Computed values

With rev-vdW-DF2//r²SCAN+rVV10, we obtain for (cyclopentadienyl)tris(dimethylamido)hafnium adsorbed on OH-terminated amorphous SiO<sub>2</sub> (4.1 OH nm⁻²) (1.45 nm² cell) (remark: not checked against measurements; one patch of a glass that a learned potential made; the slab has a lower form) a molecular adsorption energy (negative if bound) of -1.15 eV.